Task: estimate the DFT-r2SCAN result for Na3CaCe2S6 (C2/m).
Answer: shortest Ce–S bond length 2.78 Å, shortest Ca–S bond length 2.85 Å and shortest Na–S bond length 2.91 Å

Task: estimate the r2SCAN+rVV10 result for C16H10O4 (P-1).
Answer: distance to the convex hull 271 meV/atom, E_coh per atom 5.45 eV atom⁻¹ and volumetric mass density 1.65 g/cc

Task: estimate the r2SCAN+rVV10 result for C26H40FeN2O2 (P-1).
Answer: average Bader volume per N atom 11.1 Å^3, average Bader volume per H atom 6.3 Å^3, average Bader volume per Fe atom 10.3 Å^3, average Bader volume per C atom 8.7 Å^3 and average Bader volume per O atom 18.6 Å^3

Q: What does DFT-HSE06 give for C10H12N4O2SZn (P-1)?
A: The calculated minimum direct band gap is 2.93 eV and the calculated band gap with SOC is 2.88 eV.